Calculated properties

At the PBEsol level, the band of the Si-O stretch of O bonded to Hf and Si (mixed with the Hf-O stretch of O bonded to Hf and Si; one mode per cell) at the reacting site after the step O-HfCl3* + tBuOH → O-HfCl2(OtBu)* + HCl (earlier: HfCl4 binds at O-H and loses Cl as HCl) on α-cristobalite SiO2(101) with 4.9 single silanols per nm² (1.6 nm² cell) (remark: the product may have lower forms) shows an average bond length for the stretching mode of 1.623 Å. At the HSE06 level, a silicon dangling bond back-bonded to three O atoms with an F atom added, near the interface of SiO2 on silicon(111) (4.8 Å into the amorphous SiO2 from interface 2) (remark: one site in one model; shallow levels aren't counted; a lower structure may be missing) shows a stable charge state throughout the Si band gap of 0.00 e. According to a collision-limit estimate on CCSD(T)//PBE0-D3(BJ), the gas-phase reaction LaCp2(NiPr2) → LaCp2 + NiPr2 (remark: not checked against measurements; a large T1 diagnostic) has an upper-bound log10 k(p→∞) at 200 °C, with k in s⁻¹ of -18.6, an upper-bound log10 k(p→∞) at 300 °C, with k in s⁻¹ of -11.7 and an upper-bound log10 k(p→∞) at 400 °C, with k in s⁻¹ of -6.8. According to HSEsol, Ca on Ga's site next to Ge on Ga's site in beta-Ga2O3 (C2/m) (in its lowest form at each charge) (remark: not checked against measurements) has a charge-state +1 relaxation volume, Fermi level pinned to the valence band edge of 9.4 Å³ and a relaxation volume in charge state +1 with the Fermi level at the conduction band minimum of 16.5 Å³. At the HSE06 level, phosphorus vacancy in the vicinity of the interface between a pseudomorphic In0.5Ga0.5P layer and GaAs(001) (3.5 Å into the In0.5Ga0.5P from interface 1, at a site bonded to 2 Ga + 2 In) (remark: one site in one model; one charge is only metastable; includes a wider rearrangement of the stack; not converged with the cell's size; this method missed its lab check) shows a vertical CTL from q = -2 to q = -3 with respect to the GaAs VBM of 1.53 eV, a reorganization energy in the final charge state, q = -2 → -3 of 0.21 eV, a vertical CTL from q = -3 to q = -2 with respect to the GaAs VBM of 1.08 eV, a reorganization energy in the final charge state, q = -3 → -2 of 0.24 eV and a mass-weighted atomic displacement on charge capture or emission, ΔQ (-2/-3) of 4.8 amu^½ Å. According to harmonic transition-state theory on r2SCAN+rVV10//rev-vdW-DF2, AlCl3* → AlCl2* + Cl* on Al/Rh-terminated RhAl(110) with 3.0 preadsorbed PF3 per nm² (1.01 nm² cell) (remark: the same calculation in rev-vdW-DF2 missed its lab check on clean surfaces' barriers; the layer rearranges into a higher form than its reference, and a lower one may exist; no saddle was found on the path; may be too fast, as any rise to the separated fragments isn't counted) has a log10(kf/s⁻¹) at 200 °C of 12.4, a log10(kf/s⁻¹) at 300 °C of 12.6, a log10(kf/s⁻¹) at 400 °C of 12.8 and a log10 of the reactive sticking probability at 300 °C, assuming no blocking by the layer of 0.0. At the PBEsol on r2SCAN geometries level, Sn on Rh's site in RhSi (Pnma) (rich limits set by the pure elements or spontaneous vacancies, ignoring other compounds) (remark: not checked against measurements) shows a dissolution energy of Sn from bulk Sn (Rh-rich) of 3.47 eV and a dissolution energy of Sn from bulk Sn (Si-rich) of 1.70 eV. According to r2SCAN, an O atom (bonded to 4 In; 3.70 Å from the defect) at interstitial H (charge -1; as a hydroxyl; nearest metals In at 2.7 Å, In at 2.8 Å, Zn at 2.9 Å, In at 3.2 Å and In at 3.3 Å) in amorphous oxide with a metal composition of In:Ga:Zn = 10:1:1 (remark: such values missed their lab check; a learned potential made the glass; it may ionize in a larger cell; metals trap two of the electrons, and in HSE06 such forms are almost never as stable as charge +1) has a ¹⁷O quadrupole coupling C_Q (eQV_zz/h) of 2.22 MHz and a quadrupolar asymmetry of 0.83. According to PBE0-D3(BJ)/SMD//B3LYP-D4, the aqueous cleavage of the Sn-O bond of Sn(OH)3-OSn(OH)3 (a cluster model of SnO2) by water (6 further explicit waters, in pure water, hydrolysis) (remark: this method missed its lab check; includes the metal's uptake of water; the metal may hold too few waters; forms with a further bridge, which can be much lower, were left out) has a Gibbs energy of the activated complex for tin–oxygen bond rupture minus that of the isolated reactants at 25 °C of -50.4 kJ/mol and a ΔG(separated reactants → product complex) at 25 °C of -78.3 kJ/mol. At the PBEsol level, an individual Au atom on an uncovered InAs(110) substrate (remark: the same calculation in r2SCAN+rVV10 missed its lab check on barriers; the search for paths was incomplete; the adatom is metastable, as it's lower once it enters or rearranges the surface) shows a surface migration energy by the hopping mechanism, easiest direction of 0.047 eV. At the r2SCAN+rVV10//rev-vdW-DF2 level, H transfer to the surface (SiH3N(CH3)2* → SiH2N(CH3)2* + H*) on the Si-terminated CoSi2(111) slab with a preadsorbed Co layer of 5.4 atoms nm⁻² (1.12 nm² cell) (remark: the same calculation in rev-vdW-DF2 missed its lab check on clean surfaces' barriers; may include the slab's own magnetism; an adsorbed state may be short-lived; it may split as it lands; no saddle was found on the path; the top lies below the separated reactants or products) shows a maximum energy along the proposed reaction path, relative to the adsorbed reactant of -0.01 eV. At the PBEsol level, non-polar orthorhombic (Pbcn) HfO2 with N on 3.12% of the anion sites and compensating vacancies on 1.56% of the O sites (clamped to the polar phase's (111) plane at +2% biaxial strain, in its own lowest orientation, Hf32O61N2 cell) (remark: not checked against measurements) shows a pseudocubic lattice parameter, shortest axis of 5.008 Å, an intermediate edge length of the pseudocubic cell of 5.184 Å and a long-axis lattice parameter of the pseudocubic cell of 5.504 Å. According to RPBE on r2SCAN geometries, one impact of a neutral 50 eV Ar atom on mixed H/Cl-terminated Si(111) obtained by exchanging 5.2 H per nm² for Cl on the fully H-capped top Si atoms (incident along the normal, on a line that passes 1.16 Å from Cl 2.0 Å above the top and 1.16 Å from Si 0.1 Å below the top, slab at 0 K, at the moment of the greatest force on the projectile) (remark: not checked against measurements; one trajectory, not a mean) has a potential energy with respect to the substrate at rest and the projectile at infinite separation of 13.54 eV. At the HISS level, Si on C's site near the interface of nitrided SiO2 on 4H-SiC(11-20) (6.8 Å into the 4H-SiC from interface 2, at a site bonded to 4 Si) (remark: one site in one model; the same calculation in HSE06 missed its lab check) shows a defect effective U parameter centered on charge state +1 of 0.46 eV. At the r2SCAN level, an O atom (bonded to 1 In and 3 Zn; 3.36 Å from the defect) at an O vacancy (charge 0; the missing O was bonded to 2 In and 2 Zn; nearest metals In at 1.5 Å, Zn at 2.0 Å, In at 2.5 Å, Zn at 2.5 Å and Zn at 3.3 Å) in a-InZnO (In:Zn = 1:5) (remark: such values missed their lab check; a learned potential made the glass; includes a lasting rearrangement of the glass) shows a ¹⁷O quadrupole coupling C_Q (eQV_zz/h) of -1.78 MHz and a quadrupolar asymmetry of 0.51. According to ωB97M-V//r2SCAN+rVV10, the ZrCl4/monoclinic WO3(001) adsorption system, bare surface (coverage 0.92 per nm², intact) (remark: not checked against measurements) has a binding energy to the surface (negative if bound) of -1.57 eV.